Computed values

WCoB3 (#63) by r²SCAN -> G-modulus 183 GPa, Young's modulus (Y) 465 GPa